formula	system	theory	remark	result
Si–Si bond oxidation in SiH(OH)2-SiH3 (Si cluster model) by aqueous ClO⁻	microsolvated by 3 additional H2O, c(etchant) = 1 mol/L, oxidation in multiple steps	r2SCAN-D4/SMD//B3LYP-D4	this method missed its lab check; the change with temperature is unreliable; only the oxidant's O transfer was searched, and its Cl transfer may be much faster	log10 of the Eyring rate per bond in s⁻¹ (80 °C, 1 mol/L of etchant) 6.8
wet-etch step in which aqueous HF cleaves the Si-H bond on silicon (modeled as the cluster Si(SiH3)3-H)	4 additional explicit water molecules, 1 M etchant, associative mechanism	PBE0-D3(BJ)/SMD//B3LYP-D4	this method missed its lab check; the change with temperature is unreliable	log10 of the Eyring rate per bond in s⁻¹ (80 °C, 1 mol/L of etchant) -1.8
H3PO4-promoted aqueous hydrolysis of SiF3-H at the Si-H bond	3 additional explicit water molecules, 1 M etchant, associative mechanism	r2SCAN-D4/SMD//B3LYP-D4	this method missed its lab check; the change with temperature is unreliable	log10 of the Eyring rate per bond in s⁻¹ (80 °C, 1 mol/L of etchant) 3.4; log10 of the Eyring rate per bond in s⁻¹ (160 °C, 1 mol/L of etchant) 3.7
the aqueous cleavage of the In-N bond of InF2(H2O)-NHIn(OH)2(H2O) (a cluster model of InN) by water	3 further explicit waters, in pure water, hydrolysis	r2SCAN-D4/SMD//B3LYP-D4	this method missed its lab check; the change with temperature is unreliable; the metal has fewer neighbors than in many solids, so may react far more easily than its film; the metal may hold too few waters; ωB97M-V's barriers on metals are below measured ones; forms with a further bridge, which can be much lower, were left out	log10 of the Eyring rate per bond in s⁻¹ (80 °C, in pure water) 3.4; log10 of the Eyring rate per bond in s⁻¹ (160 °C, in pure water) 5.0
B–O scission in [B(OH)3–OSiH3]⁻ by HF in aqueous solution (BSG cluster model)	3 extra explicit H2O, [etchant] = 1 M, dissociative mechanism	PBE0-D3(BJ)/SMD//B3LYP-D4	this method missed its lab check; the change with temperature is unreliable	log10 of the Eyring rate per bond in s⁻¹ (80 °C, 1 mol/L of etchant) 6.8
wet-etch step in which aqueous OH⁻ and N(CH3)4⁺ together break the Si-O bond of the SiO2 model Si(OSiH3)(OH)F-OSiH3	1 M pre-complexed etchant, +3 explicit H2O, associative route	PBE0-D3(BJ)/SMD//B3LYP-D4	this method missed its lab check; the change with temperature is unreliable	log10 of the Eyring rate per bond in s⁻¹ (80 °C, 1 mol/L of preassociated etchant) 3.4
aqueous-phase reaction of HF2⁻ with Si(OH)3-SiH(SiH3)2 (Si cluster model) that breaks the Si-Si bond	3 additional explicit water molecules, 1 M etchant, associative mechanism	r2SCAN-D4/SMD//B3LYP-D4	this method missed its lab check; the change with temperature is unreliable	log10 of the Eyring rate per bond in s⁻¹ (80 °C, 1 mol/L of etchant) 4.7
aqueous-phase reaction of HF2⁻ with Si(OH)3-SiH2F (Si cluster model) that breaks the Si-Si bond	3 additional explicit water molecules, 1 M etchant, associative mechanism	ωB97M-V/C-PCM//B3LYP-D4	this method missed its lab check; the change with temperature is unreliable	log10 of the Eyring rate per bond in s⁻¹ (80 °C, 1 mol/L of etchant) 3.3